Computed values

monoclinic CoRh2Ir8 intermetallic [C2/m] by DFT-r2SCAN → average Bader charge of Co 0.59 e, average Bader charge of Rh 0.10 e, average Bader charge of Ir -0.10 e
hexagonal Ti3GeN2 [P63/mmc] by DFT-r2SCAN (remark: metallic, and in good metals electrons carry most of the heat) → electronic part of the thermal conductivity at 300 K derived from the electrical resistivity via the W–F law 17 W/(m·K), bulk-to-shear modulus ratio 1.69, compressional wave velocity 8.04 km s⁻¹, vt 4.62 km s⁻¹, average sound velocity 5.13 km s⁻¹, TD 675 K, minimum lattice thermal conductivity κ_min 1.9 W/(m·K)